The reaction O-SiMe2(NMe2)* + H → O-SiMe2(NMeCH2)* + H2 (hydrogen abstraction by a radical; following O-H* + SiMe2(NMe2)2 → O-SiMe2(NMe2)* + HNMe2; the grafted Si is bonded to one O of the surface) on hydroxylated α-cristobalite SiO2(101) with 4.9 single silanols per nm² (1.63 nm² cell) was studied in transition-state theory on HSE06-D3(BJ)//r2SCAN+rVV10 (remark: not checked against measurements), where its log10 of the reaction rate per free site in s⁻¹ from the gas at 1 Torr and 100 °C equals 4.1, its log10 of the reaction rate per free site in s⁻¹ from the gas at 1 Torr and 200 °C equals 4.4, its log10 of the reaction rate per free site in s⁻¹ from the gas at 1 Torr and 300 °C equals 4.5 and its log10 of the reaction rate per free site in s⁻¹ from the gas at 1 Torr and 400 °C equals 4.7.

The reaction SiH4(g) → SiH3* + H* (dissociative adsorption) at the two atoms of one dimer (bare Ge and bare Ge) on clean Si(001)-2×1, with its top two layers of Ge (2.36 nm² cell) was studied in transition-state theory on r2SCAN+rVV10 (remark: this method missed its lab check on barriers), where its log10 of the reaction rate per free site in s⁻¹ from the gas at 1 Torr and 400 °C equals 0.8, its log10 of the reaction rate per free site in s⁻¹ from the gas at 1 Torr and 600 °C equals 1.4, its log10 of the reaction rate per free site in s⁻¹ from the gas at 1 Torr and 800 °C equals 1.8, its log10 of the reaction rate per free site in s⁻¹ from the gas at 1 Torr and 1000 °C equals 2.2, its log10 of the rate constant in s⁻¹ from the adsorbed state at 400 °C equals 7.5 and its log10 of the rate constant in s⁻¹ from the adsorbed state at 600 °C equals 8.5.

The etch step (*N)2SiF2 + H2O(g) → (*N)SiF2(OH) + *NH (H2O breaking the Si-N back bond; once the site has reacted with 1 HF) on amorphous Si3N4 with 4.3 F and 4.3 NH per nm² (at a site where one Si atom starts bonded to F at 1.58, F at 1.58, N at 1.73, N at 1.74 Å, 1.16 nm² cell) was studied in transition-state theory on rev-vdW-DF2//r2SCAN+rVV10 (remark: r2SCAN+rVV10 missed its lab check on barriers; its edge-sharing tetrahedra may be unusually reactive; one patch of a glass that a learned potential made; one site of one small amorphous model; the surface is metastable, as it has a lower form), where its log10 of the reaction rate per free site (s⁻¹) from the gas at 1 Torr and 25 °C equals -13.2, its log10 of the reaction rate per free site (s⁻¹) from the gas at 1 Torr and 250 °C equals -6.7, its log10 of the reaction rate per free site (s⁻¹) from the gas at 1 Torr and 600 °C equals -3.1, its log10 of the rate constant (s⁻¹) from the adsorbed state at 25 °C equals -10.6, its log10 of the rate constant (s⁻¹) from the adsorbed state at 250 °C equals -1.2 and its log10 of the rate constant (s⁻¹) from the adsorbed state at 600 °C equals 3.8.

The etch step (*Si)(*SiH)SiF2 + HF(g) → (*SiH)SiF3 + *SiH (HF breaking the Si-Si back bond; once the site has reacted with 1 HF) on Si(110), with one H on each top Si atom (1.25 nm² cell) was studied in transition-state theory on RPBE//r2SCAN+rVV10 (remark: r2SCAN+rVV10 missed its lab check on barriers; a higher saddle may lie on the way), where its log10 of the reaction rate per free site in s⁻¹ from the gas phase at 1 Torr and 25 °C equals -18.8, its log10 of the reaction rate per free site in s⁻¹ from the gas phase at 1 Torr and 250 °C equals -9.6 and its log10 of the reaction rate per free site in s⁻¹ from the gas phase at 1 Torr and 600 °C equals -4.6.

Within transition-state theory on rev-vdW-DF2//r2SCAN+rVV10, the reaction SiHCl3(g) → SiHCl2* + Cl* (dissociative adsorption) at the two atoms of one dimer (bare Si and bare Si) on H-precovered Si(001)-(2×1), reaction site excepted, with one Sn atom as the nearest non-bonded top-layer neighbour of like type (2.36 nm² cell) (remark: r2SCAN+rVV10 missed its lab check on barriers) is found to have a log10 of the reaction rate per free site in s⁻¹ from the gas at 1 Torr and 400 °C of 2.0, a log10 of the reaction rate per free site in s⁻¹ from the gas at 1 Torr and 600 °C of 1.9, a log10 of the reaction rate per free site in s⁻¹ from the gas at 1 Torr and 800 °C of 1.9, a log10 of the reaction rate per free site in s⁻¹ from the gas at 1 Torr and 1000 °C of 1.9, a log10 of the rate constant in s⁻¹ from the adsorbed state at 400 °C of 10.4 and a log10 of the rate constant in s⁻¹ from the adsorbed state at 600 °C of 10.7.

The ligand transfer Cl* + Al(CH3)3 → CH3* + AlCl(CH3)2, which hands CH3 to a top Cu atom (originally bonded to 4 Cl) on CuCl2 surface with (001) orientation (1.67 nm² cell) was studied in transition-state theory on r2SCAN+rVV10 (remark: this method missed its lab check on barriers; a higher saddle may lie on the way; a lower magnetic state may exist; a lower path may exist; a spin crossing wasn't calculated; its electronic state is in doubt), where its log10 of the reaction rate per free site (s⁻¹) from the gas at 1 Torr and 150 °C equals -5.7, its log10 of the reaction rate per free site (s⁻¹) from the gas at 1 Torr and 250 °C equals -4.5, its log10 of the reaction rate per free site (s⁻¹) from the gas at 1 Torr and 350 °C equals -3.7, its log10 of the rate constant (s⁻¹) from the adsorbed state at 150 °C equals 0.8, its log10 of the rate constant (s⁻¹) from the adsorbed state at 250 °C equals 2.9 and its log10 of the rate constant (s⁻¹) from the adsorbed state at 350 °C equals 4.4.

Within transition-state theory on rev-vdW-DF2//r2SCAN+rVV10, the reaction H2S(g) → SH* + H* (dissociative adsorption) at two atoms of one trimer (bare As and bare As) on clean InAs(111)B-2×2 (1.92 nm² cell) (remark: r2SCAN+rVV10 missed its lab check on barriers) is found to have a log10 of the reaction rate per free site in s⁻¹ from the gas at 1 Torr and 400 °C of -6.8, a log10 of the reaction rate per free site in s⁻¹ from the gas at 1 Torr and 550 °C of -5.0 and a log10 of the reaction rate per free site in s⁻¹ from the gas at 1 Torr and 700 °C of -3.7.

Within transition-state theory on rev-vdW-DF2//r2SCAN+rVV10, the reaction C2H2(g) → C2H2* (addition to dangling bonds; one C atom bonds to each site) at the two atoms of one dimer (bare Si and bare Si) on otherwise H-covered 3C-SiC(001)-2×1 (1.52 nm² cell) (remark: r2SCAN+rVV10 missed its lab check on barriers; a barrierless path may exist; its electronic state is in doubt; the saddle may be that of another motion) is found to have a log10 of the reaction rate per free site in s⁻¹ from the gas at 1 Torr and 1600 °C of 4.5.